Simulation summary

harmonic transition-state theory on RPBE//rev-vdW-DF2 run on Rh(hfac)(CO)2* → Rh(CO)2* + hfac* on the Rh(211) surface, hfac: hexafluoroacetylacetonate (remark: DFT didn't follow the whole path) finished: log10 of the forward rate coefficient in s⁻¹ at 200 °C = 7.1, log10 of the forward rate coefficient in s⁻¹ at 300 °C = 8.1, log10 of the forward rate coefficient in s⁻¹ at 400 °C = 8.8, log₁₀(k_−1/s⁻¹), reverse step, per site with θ = 1 for each reacting adsorbate, T = 300 °C = 8.2, log10 of the reactive uptake coefficient per gas-surface collision at T = 300 °C = 0.0
harmonic transition-state theory on rev-vdW-DF2 run on reaction MoO(acac)2* → Mo(acac)2* + O* on Mo(110), acac: acetylacetonate (remark: this method missed its lab check on barriers) finished: log10 of the forward rate coefficient in s⁻¹ at 200 °C = 4.8, log10 of the forward rate coefficient in s⁻¹ at 300 °C = 6.3, log10 of the forward rate coefficient in s⁻¹ at 400 °C = 7.3, log₁₀(k_−1/s⁻¹), reverse step, per site with θ = 1 for each reacting adsorbate, T = 300 °C = -2.4
harmonic transition-state theory on r2SCAN+rVV10//rev-vdW-DF2 run on the reaction RuO2* → RuO* + O* on Ru(0001) (remark: the same calculation in rev-vdW-DF2 missed its lab check on barriers) finished: log10 of the forward rate coefficient in s⁻¹ at 200 °C = 10.9, log10 of the forward rate coefficient in s⁻¹ at 300 °C = 11.3, log10 of the forward rate coefficient in s⁻¹ at 400 °C = 11.5, log₁₀(k_−1/s⁻¹), reverse step, per site with θ = 1 for each reacting adsorbate, T = 300 °C = 7.0, log10 of the reactive uptake coefficient per gas-surface collision at T = 300 °C = 0.0
harmonic transition-state theory on rev-vdW-DF2 run on elementary step *Al(CH3)2 + *WO2Cl2 → *Al(CH3)2Cl + *WO2Cl on the W(110) surface (remark: this method missed its lab check on barriers; a pose with a barely broken bond is lower; only an estimate, as no saddle converged) finished: log10 of the forward rate constant in s⁻¹ at 200 °C, per site at unit coverages = 11.2, log10 of the forward rate constant in s⁻¹ at 300 °C, per site at unit coverages = 11.3, log10 of the forward rate constant in s⁻¹ at 400 °C, per site at unit coverages = 11.5
harmonic transition-state theory on r2SCAN+rVV10//rev-vdW-DF2 run on CH2CH* decomposition to CH2* + CH* on an Si-terminated IrSi(011) slab with axes labelled so that b < a < c (remark: the same calculation in rev-vdW-DF2 missed its lab check on barriers) finished: log10 of the forward rate coefficient in s⁻¹ at 200 °C = -3.5, log10 of the forward rate coefficient in s⁻¹ at 300 °C = -0.6, log10 of the forward rate coefficient in s⁻¹ at 400 °C = 1.5, log₁₀(k_−1/s⁻¹), reverse step, per site with θ = 1 for each reacting adsorbate, T = 300 °C = 6.2
harmonic transition-state theory on RPBE//rev-vdW-DF2 run on elementary step *Al(Me-amd)Cl2 → *Al(Me-amd)Cl + *Cl on NiAl(110) (Al/Ni-terminated), Me-amd: N,N'-dimethylacetamidinate (remark: the saddle has no imaginary mode on a rigid slab; close to its periodic image, so may depend on the cell's size; DFT didn't follow the whole path; the reactant is unbound in this method, so this means little) finished: log10 of the forward rate coefficient in s⁻¹ at 200 °C = 11.7, log10 of the forward rate coefficient in s⁻¹ at 300 °C = 12.1, log10 of the forward rate coefficient in s⁻¹ at 400 °C = 12.5
harmonic transition-state theory on r2SCAN+rVV10//rev-vdW-DF2 run on the reaction MoCl3* → MoCl2* + Cl* on Mo/Si-terminated tetragonal MoSi2(110) (remark: the same calculation in rev-vdW-DF2 missed its lab check on barriers; no saddle, and the path may rise further) finished: log10 of the forward rate coefficient in s⁻¹ at 200 °C = 11.8, log10 of the forward rate coefficient in s⁻¹ at 300 °C = 11.9, log10 of the forward rate coefficient in s⁻¹ at 400 °C = 12.0, log₁₀(k_−1/s⁻¹), reverse step, per site with θ = 1 for each reacting adsorbate, T = 300 °C = 11.9
harmonic transition-state theory on RPBE//rev-vdW-DF2 run on splitting of Al(C2H5)3Br* into Al(C2H5)2Br* and C2H5* on the Al3Ta(110) surface with aluminum as the outermost layer (remark: only an estimate, as no saddle converged) finished: log10 of the forward rate coefficient in s⁻¹ at 200 °C = 8.2, log10 of the forward rate coefficient in s⁻¹ at 300 °C = 9.1, log10 of the forward rate coefficient in s⁻¹ at 400 °C = 9.7, log₁₀(k_−1/s⁻¹), reverse step, per site with θ = 1 for each reacting adsorbate, T = 300 °C = 6.1